Compound  Space group  Case  Method  Result  experiment
Rb4GaVF12  P-3m1, #164  -  B3LYP  calculated widest gap near the Fermi level 3.062 eV; calculated gap between filled and empty levels 3.062 eV  -
B2 NiAl  Pm-3m  (110) surface, 10.1 Å film  GGA-PBE  density of states within about 0.2 eV of the Fermi level 0.496 states/eV per atom  -
CuAu-ordered AlInAs2  P-4m2  -  PET-OMAD-S (machine-learned potential)  volume 25.4 Å³/atom  -
PbCdTe2  R-3m  (10-10) surface, 7.8 Å film  r²SCAN  electron affinity 4.08 eV  -
L12 Ni3Fe  -  -  PW91  net magnetic moment 1.16 μB/atom  saturation moment per atom 1.2 μB (Cu3Au type, 0 K, ordered state)
ytterbium telluride  -  (001) slab, ~12 Å thick, outermost Yb replaced by Cd  GGA-PBEsol  work function 4.95 eV  -
W3Mo2  C2/m, #12  (100)-oriented surface, 12.8-Å-thick slab  LDA  density of states within about 0.2 eV of the Fermi level 0.733 states/eV per atom  -
D022 vanadium trialuminide  -  -  revPBE  density of states within about 0.4 eV of the Fermi level 0.267 states/eV per atom  -